Calculated properties

MACE-MPA-0 (machine-learned potential) gives Ruddlesden-Popper barium orthoplumbate (I4/mmm, no. 139) a formation energy per atom of -2.12 eV atom⁻¹. DFT (PBE) gives Sc$_{2}$Al$_{2}$Sn (P4/mbm, no. 127) a formation energy per atom of -0.42 eV atom⁻¹. RPBE predicts that ScAlN2 (C2/m) (remark: doubtful: it includes the strain energy of another functional's geometry) has a formation energy per atom of -1.24 eV atom⁻¹. SCAN gives Zr$_{3}$MoSi$_{4}$ (Pm, no. 6) (remark: doubtful: it includes the strain energy of another functional's geometry) a formation energy per atom of -0.71 eV atom⁻¹. r2SCAN meta-GGA predicts that BiTaTe$_{2}$Se$_{2}$ (P3m1, no. 156) (remark: doubtful: it includes the strain energy of another functional's geometry) has a formation energy per atom of -0.26 eV atom⁻¹. DFT (PBE) gives ZrSiN$_{2}$O (Cm, no. 8) a formation energy per atom of -1.68 eV atom⁻¹. r2SCAN meta-GGA gives NiIn$_{3}$ (P6$_{3}$/mmc, no. 194) (remark: doubtful: it includes the strain energy of another functional's geometry) a formation energy per atom of 0.07 eV atom⁻¹. DFT (PBE) gives Ni$_{2}$CuSn (P3m1, no. 156) a formation energy per atom of -0.10 eV atom⁻¹. PBE+U predicts that CsCrNb$_{2}$O$_{7}$ (Pmc2$_{1}$, no. 26) has a formation energy per atom of -2.68 eV atom⁻¹. DFT-LDA predicts that GaAlO$_{3}$ (Pm-3m, no. 221) (remark: doubtful: it includes the strain energy of another functional's geometry) has a formation energy per atom of -1.85 eV atom⁻¹. MACE-MPA-0 (machine-learned potential) gives Ba3LaBi2 (Immm) a formation energy per atom of -0.74 eV atom⁻¹. DFT (PBE) predicts that Ni$_{6}$PSn$_{2}$ (P-62m, no. 189) has a formation energy per atom of -0.28 eV atom⁻¹.